Calculated properties

When the (100) surface plane of tetragonal NbSe4 (space group P4/mcc, no. 124) (11.8 Å slab) is calculated with r2SCAN (remark: doubtful: it includes the strain energy of another functional's geometry), the surface energy σ is 0.1 J/m2. When the (110) surface plane of tetragonal IrTaTi2 (space group P4/mmm, no. 123) (8.7 Å slab) is calculated with PBEsol, the surface energy σ is 2.4 J/m2. When the (110) surface plane of tetragonal BiSnAg (space group I4mm, no. 107) (11.9 Å slab) is calculated with LDA (remark: doubtful: it includes the strain energy of another functional's geometry), the surface energy σ is 0.5 J/m2. We ran LDA on the (11-20) surface of LiGeBiTe3 (space group P3m1) (6.4 Å film) (remark: doubtful: it includes the strain energy of another functional's geometry) and found that its surface energy σ is 0.5 J/m2.